Computed values

Task: estimate the GGA-PBEsol result for Hf2Zr2N3 [C2/m].
Answer: DOS near EF (about ±0.2 eV) 0.359 states/eV per atom, G_Hill 119.6 GPa, polycrystalline Young's modulus (Hill) 304.1 GPa, Hill-averaged Poisson ratio 0.272, vL (polycrystal) 6.056 km s⁻¹ and transverse wave speed cT in a polycrystalline solid 3.392 km s⁻¹

Q: What does HISS give for a (1 0 1)-oriented surface of Ti6CSb2 [No. 225] (9.6-Å-thick slab)?
A: The DOS near EF (about ±0.2 eV) is 0.672 states/eV per atom.

Task: estimate the GGA-PBEsol result for RuNb2 [No. 139].
Answer: DOS near EF (about ±0.2 eV) 0.927 states/eV per atom, average electron speed at the Fermi level 4.099 10⁵ m/s, G_Hill 60.47 GPa, polycrystalline Young's modulus (Hill) 166.9 GPa, C11 299.8 GPa and C12 244.7 GPa

Q: What does GGA-PBEsol give for a (0 0 1)-oriented surface of Pt4Fe3Ti2 [No. 12] (23.0-Å-thick slab)?
A: The DOS near EF (about ±0.2 eV) is 0.853 states/eV per atom, the spin polarisation of the electronic states near the Fermi level is -23.59 % and the largest local magnetic moment (spin contribution) is 3.000 μB.

Q: What does GGA-PBEsol give for a (1 1 0)-oriented surface of GaIn2Mg [No. 119] (4.4-Å-thick slab) (remark: doubtful)?
A: The DOS near EF (about ±0.2 eV) is 0.483 states/eV per atom.

Q: What does GGA-PBEsol give for the (11-20) surface of MgTi4InN2 [P-6m2] (4.6 Å film)?
A: The DOS near EF (about ±0.2 eV) is 0.745 states/eV per atom.

Task: estimate the HSE06+D3(BJ) result for a two-dimensional (2D) nanosheet of SnAsSe3 [No. 186] (2-layer-thick film).
Answer: DOS near EF (about ±0.2 eV) 0.423 states/eV per atom

Q: What does r²SCAN+D3(BJ)-ATM give for Ga3AgBa [No. 107]?
A: The DOS near EF (about ±0.2 eV) is 0.396 states/eV per atom.

Q: What does BLYP give for a (10-11)-oriented surface of Ga2Fe3 [No. 166] (13.5-Å-thick slab)?
A: The DOS near EF (about ±0.2 eV) is 0.741 states/eV per atom, the spin polarisation of the electronic states near the Fermi level is -29.36 % and the largest local magnetic moment (spin contribution) is 2.664 μB.

Q: What does r²SCAN+rVV10 give for a (1 0 0)-oriented surface of NiPt2Co [No. 139] (3.8-Å-thick slab)?
A: The DOS near EF (about ±0.2 eV) is 0.954 states/eV per atom, the spin polarisation of the electronic states near the Fermi level is -65.10 % and the largest local magnetic moment (spin contribution) is 2.305 μB.

Q: What does HSE06 hybrid DFT give for ZnAu3 [No. 187]?
A: The DOS near EF (about ±0.2 eV) is 0.278 states/eV per atom and the average electron speed at the Fermi level is 11.01 10⁵ m/s.

Q: What does GGA-PBEsol give for a (11-20)-oriented surface of NiRu2Mo3 [No. 187] (6.8-Å-thick slab)?
A: The DOS near EF (about ±0.2 eV) is 1.103 states/eV per atom.

Task: estimate the r2SCAN meta-GGA result for a (11-20)-oriented surface of Nb2Zr2C3 [No. 166] (4.8-Å-thick slab).
Answer: DOS near EF (about ±0.2 eV) 0.780 states/eV per atom

Task: estimate the HSE06 hybrid DFT result for Pt5Ta [No. 65].
Answer: DOS near EF (about ±0.2 eV) 0.546 states/eV per atom

Q: What does GGA-PBEsol give for the (110) surface of WIr2In [P4/mmm] (8.1 Å film) (remark: doubtful)?
A: The DOS near EF (about ±0.2 eV) is 0.751 states/eV per atom.

Q: What does r²SCAN+D3(BJ)-ATM give for a (11-20)-oriented surface of InTi3S6 [No. 148] (8.7-Å-thick slab) (remark: doubtful)?
A: The DOS near EF (about ±0.2 eV) is 0.440 states/eV per atom.

Q: What does HSE06 hybrid DFT give for a (0 0 1)-oriented surface of In2PdZr [No. 63] (6.9-Å-thick slab)?
A: The DOS near EF (about ±0.2 eV) is 0.614 states/eV per atom.

Q: What does DFT-LDA give for a (1 0 1)-oriented surface of InAu2Mg3 [No. 123] (12.5-Å-thick slab)?
A: The DOS near EF (about ±0.2 eV) is 0.356 states/eV per atom.

Task: estimate the r2SCAN meta-GGA result for Ca5PdAg4 [P4/mmm].
Answer: DOS near EF (about ±0.2 eV) 0.615 states/eV per atom

Task: estimate the GGA-PBEsol result for the (11-20) surface of Zr4InSiC2 [P-6m2] (8.3 Å film).
Answer: DOS near EF (about ±0.2 eV) 0.666 states/eV per atom

Q: What does BEEF-vdW give for a (10-11)-oriented surface of Y3La2 [No. 166] (9.3-Å-thick slab)?
A: The DOS near EF (about ±0.2 eV) is 1.981 states/eV per atom.

Q: What does optPBE-vdW give for the (10-10) surface of Sc4AgIn2Ga [R-3m] (4.2 Å film)?
A: The DOS near EF (about ±0.2 eV) is 1.146 states/eV per atom.

Q: What does vdW-DF-cx give for NbTaHf2Ge2 [No. 71]?
A: The DOS near EF (about ±0.2 eV) is 0.477 states/eV per atom.

Task: estimate the GGA-PBEsol result for a (1 1 0)-oriented surface of CuAu2Pd2 [No. 12] (10.6-Å-thick slab).
Answer: DOS near EF (about ±0.2 eV) 0.613 states/eV per atom

Q: What does r2SCAN meta-GGA give for the (110) surface of Fe6Co [I4/mmm] (9.9 Å film)?
A: The DOS near EF (about ±0.2 eV) is 0.761 states/eV per atom, the spin polarisation of the electronic states near the Fermi level is -62.18 % and the largest local magnetic moment (spin contribution) is 3.039 μB.

Q: What does r2SCAN meta-GGA give for NiY2Ge6 [No. 38]?
A: The DOS near EF (about ±0.2 eV) is 0.239 states/eV per atom.

Q: What does r2SCAN meta-GGA give for a (1 1 0)-oriented surface of Ga4InIr5 [No. 123] (6.3-Å-thick slab)?
A: The DOS near EF (about ±0.2 eV) is 0.506 states/eV per atom.

Q: What does r²SCAN+SOC give for a (11-20)-oriented surface of ZnLaAsN [No. 186] (10.0-Å-thick slab)?
A: The DOS near EF (about ±0.2 eV) is 0.747 states/eV per atom.

Task: estimate the GGA-PBEsol result for a (1 1 0)-oriented surface of Ni3Ir [No. 123] (11.0-Å-thick slab).
Answer: DOS near EF (about ±0.2 eV) 1.703 states/eV per atom, spin polarisation of the electronic states near the Fermi level -17.88 % and largest local magnetic moment (spin contribution) 0.517 μB

Q: What does r²SCAN+rVV10 give for a (0 0 1)-oriented surface of Mo2Hf2C3 [No. 12] (15.6-Å-thick slab)?
A: The DOS near EF (about ±0.2 eV) is 0.449 states/eV per atom.

Q: What does BLYP give for the (001) surface of La2In [Pnma] (19.5 Å film) (remark: doubtful: the cells may differ in a second way, such as a distortion that only some of them made, so their differences needn't come from the stated change)?
A: The DOS near EF (about ±0.2 eV) is 1.180 states/eV per atom.

Q: What does GGA-PBEsol give for a (1 1 0)-oriented surface of Ag5Zr3 [No. 123] (9.4-Å-thick slab)?
A: The DOS near EF (about ±0.2 eV) is 0.680 states/eV per atom.